Crystal & Symmetry & Theory & Result \\
\hline
orthorhombic MnCoPt3 & Cmcm & r2SCAN & per-atom electron population of the occupied Mn(3d) states 5.5; band center ε_3d − EF of occupied Mn states -2.83 eV; per-atom electron population of the occupied Co(3d) states 7.6; band center ε_3d − EF of occupied Co states -2.57 eV; per-atom electron population of the occupied Pt(5d) states 9.0; band center ε_5d − EF of occupied Pt states -3.48 eV \\
monoclinic Tl3AgF6 & C2/m & r2SCAN & per-atom electron population of the occupied Tl(6s) states 1.5; band center ε_6s − E_VBM of occupied Tl states -3.52 eV; per-atom electron population of the occupied Tl(6p) states 0.5; band center ε_6p − E_VBM of occupied Tl states -4.25 eV; per-atom electron population of the occupied Ag(4d) states 9.9; band center ε_4d − E_VBM of occupied Ag states -0.96 eV \\
K3ScCr2Se6 & C2/m & r2SCAN & per-atom electron population of the occupied K(3p) states 6.0; band center ε_3p − E_VBM of occupied K states -14.05 eV; per-atom electron population of the occupied Sc(3d) states 1.6; per-atom electron population of the occupied Cr(3d) states 4.7; band center ε_3d − E_VBM of occupied Cr states -1.96 eV; per-atom electron population of the occupied Se(4p) states 4.9 \\
monoclinic Ca2(SO4)(OH)2 & C2/c & r2SCAN & per-atom electron population of the occupied H(1s) states 0.3; band center ε_1s − E_VBM of occupied H states -4.21 eV; per-atom electron population of the occupied S(3p) states 1.2; band center ε_3p − E_VBM of occupied S states -6.09 eV; per-atom electron population of the occupied O(2p) states 5.1; band center ε_2p − E_VBM of occupied O states -2.21 eV \\
ScCo2SiC & Cmcm & r2SCAN & per-atom electron population of the occupied C(2p) states 3.3; band center ε_2p − EF of occupied C states -4.54 eV \\
trigonal Cs3As2F9 & P-3m1 & r2SCAN & per-atom electron population of the occupied Cs(5p) states 6.0; band center ε_5p − E_VBM of occupied Cs states -7.72 eV; per-atom electron population of the occupied As(4s) states 1.7; band center ε_4s − E_VBM of occupied As states -7.88 eV; per-atom electron population of the occupied As(4p) states 1.3; band center ε_4p − E_VBM of occupied As states -6.14 eV \\
monoclinic C4H12AgCsN2O8S4 & C2/c & r2SCAN+rVV10 & per-atom electron population of the occupied O(2p) states 4.8; band center ε_2p − E_VBM of occupied O states -3.42 eV; per-atom electron population of the occupied N(2p) states 4.2; band center ε_2p − E_VBM of occupied N states -3.89 eV; per-atom electron population of the occupied H(1s) states 0.6; band center ε_1s − E_VBM of occupied H states -5.57 eV \\
tetragonal AgPt2F11 & I4/mcm & r2SCAN & per-atom electron population of the occupied Ag(4d) states 9.7; band center ε_4d − EF of occupied Ag states -0.92 eV; per-atom electron population of the occupied Pt(5d) states 7.1; band center ε_5d − EF of occupied Pt states -4.27 eV; per-atom electron population of the occupied F(2p) states 5.5; band center ε_2p − EF of occupied F states -3.42 eV \\